ordered RuCl0.5Br2.5 [Amm2, orthorhombic], sulfur dopant on a bromine site (site 3 of 3), 20% S doping | LAK | D(E) averaged from about 0.4 eV below to about 0.4 eV above E_F 0.579 states/eV per atom